r2SCAN meta-GGA predicts that ZrW2/InGaP2 (110) has an interface energy of -0.10 J/m².
r2SCAN meta-GGA gives ErAs/AlN (0001) an interface energy of 1.67 J/m².
r2SCAN meta-GGA gives HfC/InP (001) an interface energy of 0.66 J/m².
r2SCAN meta-GGA gives CuAl2/6H-SiC (0001) an interface energy of 1.44 J/m².
r2SCAN meta-GGA predicts that Zr3Au on Si(111) has an interface energy of -1.33 J/m².
r2SCAN meta-GGA gives PtGe2/H-terminated diamond (110) an interface energy of 0.13 J/m².
r2SCAN meta-GGA predicts that LaPd5/H-terminated diamond (110) has an interface energy of 0.05 J/m².
r2SCAN meta-GGA gives Ti3Pt5 on 3C-SiC(001) an interface energy of 1.03 J/m².
r2SCAN meta-GGA gives WNi4/InAlP2 (001) an interface energy of 0.25 J/m².
r2SCAN meta-GGA predicts that YRh5/AlN (10-10) has an interface energy of 1.01 J/m².
r2SCAN meta-GGA predicts that NbS/β-Ga2O3 (-201) has an interface energy of 0.21 J/m².
r2SCAN meta-GGA predicts that Nb5Si3/CdZnTe2 (001) has an interface energy of 1.21 J/m².
r2SCAN meta-GGA gives TaIr3/ZnO (0001) an interface energy of 0.87 J/m².
r2SCAN meta-GGA predicts that Hf5Ga3 on GaAs(001) has an interface energy of -0.17 J/m².
r2SCAN meta-GGA predicts that VGe2/GaSb (110) has an interface energy of 1.18 J/m².
r2SCAN meta-GGA gives Sc3In/AlN (10-10) an interface energy of 0.41 J/m².
r2SCAN meta-GGA predicts that Ba/GaN (000-1) has an interface energy of 0.98 J/m².
r2SCAN meta-GGA predicts that LaIr2/Si (111) has an interface energy of -0.46 J/m².
r2SCAN meta-GGA predicts that Mo/4H-SiC (000-1) has an interface energy of 1.80 J/m².
r2SCAN meta-GGA gives YGe/β-Ga2O3 (010) an interface energy of -1.31 J/m².
r2SCAN meta-GGA gives Pt3Te4 on AlGaN2(0001) an interface energy of 1.20 J/m².
r2SCAN meta-GGA predicts that Sc/AlGaAs2 (110) has an interface energy of -2.23 J/m².
r2SCAN meta-GGA gives V on CdTe(110) an interface energy of 0.77 J/m².
r2SCAN meta-GGA predicts that Sc5Si3/Si (001), with interfacial Bi has an interface energy of 0.93 J/m².